First-principles data

Compound  Functional  Remark  Result
crystalline NbTaC2 on top of amorphous Al2O3, with 7 interfacial O atoms per nm²  r2SCAN with HSE06 band edges  a learned potential made the glass; doubtful  p-type Schottky barrier height 3.629 eV
Nb3Ni on amorphous SiO2  r2SCAN with HSE06 band edges  a learned potential made the glass; doubtful  p-type Schottky barrier height 5.252 eV
crystalline Ta3Hf on amorphous ZrO2 with 7 O/nm² between them  r2SCAN with HSE06 band edges  a learned potential made the glass; doubtful  p-type Schottky barrier height 4.244 eV
crystalline CdW on amorphous ZrO2  r2SCAN with HSE06 band edges  a learned potential made the glass; doubtful  p-type Schottky barrier height 4.037 eV
amorphous Ta1O1.52N0.65 on GaN  r2SCAN with hybrid band edges  a learned potential made the glass  hole barrier height 0.114 eV